Simulation summary

one additional F atom incorporated in an amorphous Ru72B28 matrix, in one cell, at the highest saddle of the easiest endless path, with nearby atoms Ru 2.06, Ru 2.08, Ru 2.08, Ru 2.14, Ru 2.60 Å away by DFT-r2SCAN (remark: a learned potential made the glass; no mode is imaginary here, as the unstable one also moves the host) => vibrational frequency of F in the fixed host (lowest of three modes) 272 cm⁻¹, vibrational frequency of F in the fixed host (middle of three modes) 422 cm⁻¹, vibrational frequency of F in the fixed host (highest of three modes) 465 cm⁻¹
SiO2/Si(110) interface, O atom (bonded to 2 Si at 1.61 to 1.65 Å with an angle of 153°; 3.2 Å from the defect's centre; 0.4 Å into the amorphous SiO2 from the interface) at interstitial O (charge 0; 0.3 Å into the Si from the interface) in a stack by r2SCAN ΔSCF on HSE06 geometries (remark: atoms' shifts narrowly missed their lab check; one small model of the interface) => core-level O 1s binding-energy shift (relative to the same atom without the defect) -0.01 eV
reaction AlH3(N(CH3)3)* → AlH3* + N(CH3)3* on Al-terminated Al3Ta(110) precovered with 7.2 CH3 per nm², surface cell area 1.4 nm² by r2SCAN+rVV10//rev-vdW-DF2 (remark: the same calculation in rev-vdW-DF2 missed its lab check on clean surfaces' barriers; the layer rearranges into a lower form than its reference; only an estimate, as no saddle converged) => energy of the transition state relative to the gas-phase reactant -0.29 eV, energy of the transition state less that on the clean surface, both relative to the gas 0.84 eV
pentatitanium trisilicide (Ti5Si3) (P63/mcm), vanadium substitutional on silicon, element-rich limits at μ_i = μ_i(pure element) or where a vacancy formation energy reaches zero, other compounds neglected by RPBE on r2SCAN geometries (remark: not checked against measurements) => solution energy (Ti-rich, V from bulk V) 0.85 eV, solution energy (Si-rich, V from bulk V) 2.85 eV
amorphous In-Zn oxide (In:Zn = 1:3), In atom (bonded to 5 O at 2.09 to 2.22 Å), defect-free, quenched sample 7 by DFT-r2SCAN (remark: such values missed their lab check, which had only other elements; a learned potential made the glass) => quadrupole coupling C_Q of ¹¹⁵In 149 MHz, field-gradient asymmetry η 0.38
Zn4SeS3 (P-43m), Sn on Se's site, an ordered alloy, with the pure elements as reservoirs by r2SCAN with HSE06 band edges (remark: not checked against measurements) => formation energy with Fermi level in mid gap 4.55 eV, most stable charge with Fermi level in mid gap 0.00 e
missing O atom near the interface of amorphous Hf0.5Zr0.5O2 with amorphous SiO2, 5.4 Å into the amorphous SiO2 from interface 1, total charge 0, reaction: Si-Si + H2 → Si-H + H-Si by RPBE + transition-state theory with a kT/h prefactor (remark: one path at one site in one model; not checked against measurements) => log10 of the zero-point-corrected forward rate per second (at 125 °C) -32.9, log10 of the zero-point-corrected forward rate per second (at 400 °C) -14.0
m-zirconia, tin substitutional on zirconium (Sn(Zr)), net magnetization 1 μB (q = -1), 0 μB (q = -2) by DFT-r2SCAN (remark: one charge is never the lowest (negative U); the host also self-traps holes; such barriers missed their lab check, and real ones can be far lower) => classical capture barrier from the configuration-coordinate curves (hole capture at charge -2) 1.61 eV, Marcus capture barrier (hole capture at charge -2) 1.68 eV